DFT-HSE06 gives Pr2SiO4Te (P21/c) (remark: 4f levels left out) a computed energy band gap of 2.5 eV. DFT-r2SCAN predicts that ZnRhTeO6 (P-31c) has a Drude plasma energy ħΩ_p of 1.25 eV, a Fermi velocity v<sub>F</sub> (rms) of 1.28 ×10⁵ m/s, a resistivity–mean free path product (ρλ) of 43.0 ×10⁻¹⁶ Ω m², a ħω_p,min of 0.98 eV, a largest principal value of ω<sub>p</sub> of 1.36 eV and a resistivity scaling figure of merit ρλ for the best axis of 38.8 ×10⁻¹⁶ Ω m². DFT-r2SCAN gives AgSeO4 (C2/c, monoclinic) an electron mass 8° off the c-axis of 4.3 m₀, a conduction-band effective mass along b of 7.3 m₀ and a conduction-band effective mass 8° off the bc-plane normal of 10 m₀. r²SCAN+rVV10 shifted to the HSE06 gap predicts that C<sub>14</sub>H<sub>8</sub>N<sub>2</sub>O<sub>8</sub> (P-1) has a static refractive index n(0) of 1.79, a high-frequency dielectric constant ε<sub>∞</sub> of 3.22, an index of refraction n for 589 nm light of 1.85, a static electronic birefringence of 0.417, a refractive-index anisotropy at 589 nm of 0.476 and an Abbe coefficient of 18. DFT-r2SCAN gives Th<sub>6</sub>Cd<sub>7</sub> (Pbam) a CIE 1976 lightness of 88, a CIE 1976 a* coordinate of -1, a CIELAB b* (+ yellow, − blue) of 0.00 and a C* (CIELAB color) of 1. r²SCAN+rVV10 predicts that C<sub>12</sub>H<sub>16</sub>BrFN<sub>2</sub>Pd (P-1) has a nearest-neighbour bond length d(H–Br) of 2.44 Å. DFT-r2SCAN gives LaY<sub>2</sub>Al (Amm2) a maximum ρλ over the transport axes of 24.3 ×10⁻¹⁶ Ω m² and a current spin polarisation P of -2 %. r²SCAN+U+rVV10 predicts that CsErMnCl<sub>6</sub> (P312) has a total magnetization excluding 4f moments of 5 μB per formula unit and a magnetic polarization J with 4f moments omitted of 0.20 T. DFT-r2SCAN predicts that Y<sub>3</sub>NiGa<sub>10</sub> (Pmmm) has a N_4d(E<sub>F</sub>) of Y in states/(eV·Y atom) of 0.47, a N_3d(E<sub>F</sub>) of Ni in states/(eV·Ni atom) of 0.16, a N_4s(E<sub>F</sub>) of Ga in states/(eV·Ga atom) of 0.020 and a N_4p(E<sub>F</sub>) of Ga in states/(eV·Ga atom) of 0.12. DFT-r2SCAN gives Cs<sub>3</sub>GaSn<sub>4</sub> (Pmmn) an electron occupation of the 5s subshell per tin atom of 1.6, an occupied Sn 5s band centre relative to E<sub>F</sub> of -6.99 eV, an electron occupation of the 5p subshell per tin atom of 2.8 and an occupied Sn 5p band centre relative to E<sub>F</sub> of -2.40 eV. DFT-r2SCAN predicts that SrPt<sub>3</sub>Ga<sub>6</sub> (P2<sub>1</sub>/m) has a DOS at the Fermi level (SOC included) of 0.40 per eV per atom. DFT-r2SCAN predicts that CoRh<sub>2</sub> (P-3m1) has an electron occupation of the 3d subshell per cobalt atom of 7.6, an occupied Co 3d band centre relative to E<sub>F</sub> of -2.96 eV, an electron occupation of the 4d subshell per rhodium atom of 8.2 and an occupied Rh 4d band centre relative to E<sub>F</sub> of -3.03 eV. DFT-HSE06 predicts that Bi2CuSbO6 (P21/c) has a computed energy band gap of 2.9 eV. DFT-r2SCAN gives NaFeIO<sub>6</sub> (P312) a nearest-neighbour bond length d(I–O) of 1.89 Å, a nearest-neighbour bond length d(Fe–O) of 1.90 Å and a nearest-neighbour bond length d(Na–O) of 2.43 Å. DFT-r2SCAN gives Ni<sub>12</sub>CuGe<sub>3</sub> (P4/mmm) a Bader volume averaged over Ni sites of 10.7 Å³, a Bader volume averaged over Cu sites of 10.6 Å³ and a Bader volume averaged over Ge sites of 12.3 Å³. DFT-r2SCAN gives CaGa<sub>4</sub>O<sub>7</sub> (C2/c) an average electron effective mass of 0.38 m₀. r²SCAN+rVV10 predicts that La<sub>2</sub>AgAs (Cmcm) has a maximum ρλ over the transport axes of 82.2 ×10⁻¹⁶ Ω m² and a current spin polarisation P of -29 %. DFT-r2SCAN gives Ca<sub>2</sub>Ni<sub>3</sub>AuGe<sub>4</sub> (P-4m2) a N_3d(E<sub>F</sub>) of Ca in states/(eV·Ca atom) of 0.34, a N_3d(E<sub>F</sub>) of Ni in states/(eV·Ni atom) of 0.55, a N_5d(E<sub>F</sub>) of Au in states/(eV·Au atom) of 0.17, a N_4s(E<sub>F</sub>) of Ge in states/(eV·Ge atom) of 0.031 and a N_4p(E<sub>F</sub>) of Ge in states/(eV·Ge atom) of 0.43. DFT-r2SCAN predicts that Pd9ZnBi2 (P4/mmm) has a shear modulus of 46.1 GPa, a Young's modulus of elasticity of 126 GPa, a Poisson's coefficient ν of 0.36, a crystallographic density D<sub>x</sub> of 12.2 g/cm3, an inverse volume compressibility of 151 GPa and a universal anisotropy index (5G_V/G<sub>R</sub> + K<sub>V</sub>/K<sub>R</sub> − 6) of 0.48. DFT-r2SCAN gives SrGe<sub>2</sub>O<sub>5</sub> (P-1) a bulk modulus B<sub>0</sub> of 122 GPa. DFT-r2SCAN predicts that Sc5TiAu6 (Immm) has a zz component of the Ti electric-field-gradient tensor in its principal axis system of 0.26 ×10²¹ V/m², an asymmetry parameter η of the Ti EFG tensor of 0.45, a magnitude of C<sub>Q</sub>(Ti) of 1.58 MHz and a highest nuclear quadrupole resonance frequency of titanium of 0.332 MHz. r²SCAN+rVV10 predicts that CsRbVS3 (C2/m) has a magnitude of C<sub>Q</sub>(Rb) of 7.40 MHz, a highest nuclear quadrupole resonance frequency of rubidium of 4.12 MHz, a zz component of the V electric-field-gradient tensor in its principal axis system of 5.57 ×10²¹ V/m², an asymmetry parameter η of the V EFG tensor of 0.62, a magnitude of C<sub>Q</sub>(V) of 7.00 MHz and a highest nuclear quadrupole resonance frequency of vanadium of 1.44 MHz. DFT-r2SCAN gives Y<sub>2</sub>TaRu<sub>5</sub>Si<sub>2</sub> (P4/mbm) (remark: metallic, and in good metals electrons carry most of the heat) a bulk/shear modulus ratio of 1.86, a speed of sound (longitudinal) of 6.04 km s⁻¹, a v<sub>t</sub> of 3.38 km s⁻¹, a v<sub>m</sub> of 3.76 km s⁻¹, a θ<sub>D</sub> of 443 K and a κ<sub>min</sub> of 1.1 W/(m·K). DFT-r2SCAN gives Sc6OsTe2 (P-62m) a zz component of the Te electric-field-gradient tensor in its principal axis system of -6.98 ×10²¹ V/m² and an asymmetry parameter η of the Te EFG tensor of 0.00. DFT-r2SCAN gives Zr<sub>6</sub>Rh<sub>5</sub>Ir (Immm) a CIE 1976 lightness of 71, a CIE 1976 a* coordinate of 8, a CIELAB b* (+ yellow, − blue) of 6 and a C* (CIELAB color) of 10. DFT-r2SCAN predicts that Tm<sub>2</sub>H<sub>4</sub>S (R-3m) has an E(VB) − E(VB−1) of 2.17 eV. DFT-r2SCAN gives Fe2Pt8Cu (C2/m) a DOS at the Fermi level (SOC included) of 0.71 per eV per atom and a cohesive energy including spin-orbit coupling of 5.13 eV atom⁻¹. DFT-r2SCAN predicts that the Mössbauer signal from 99Ru nuclei in Zr<sub>5</sub>Ru<sub>6</sub>Zn (Immm) has an average isomer shift relative to Ru metal of -0.16 mm/s. DFT-r2SCAN predicts that In3AlP4 (P-43m) has a density of states effective mass for electrons of 0.14 m₀, an effective density of states at the conduction band edge at 300 K of 1.4e+18 cm^-3, a CB1–CB2 separation of 0.38 eV, a hole eff. mass of 0.58 m₀, a density of states effective mass of holes of 2.3 m₀ and a hole effective density of states (Nv) at 300 K of 8.8e+19 cm^-3. r²SCAN+rVV10 gives Rb4Ac3NpTe8 (R-3m) a convex hull distance ΔE<sub>hull</sub> of 7 meV per atom, an atomisation energy per atom of 4.16 eV atom⁻¹, a crystallographic density D<sub>x</sub> of 5.64 g/cm3 and a formation energy with SOC of -1.653 eV atom⁻¹. DFT-r2SCAN gives Mg<sub>2</sub>Pt<sub>6</sub>B (P4/mmm) a maximum ρλ over the transport axes of 17.7 ×10⁻¹⁶ Ω m². DFT-r2SCAN predicts that Hf<sub>2</sub>N<sub>2</sub>Se (P6<sub>3</sub>/mmc) has a shear modulus of 77.9 GPa, a Young's modulus of elasticity of 203 GPa, a Poisson's coefficient ν of 0.30, a crystallographic density D<sub>x</sub> of 10.3 g/cm3, an inverse volume compressibility of 169 GPa and a universal anisotropy index (5G_V/G<sub>R</sub> + K<sub>V</sub>/K<sub>R</sub> − 6) of 0.13.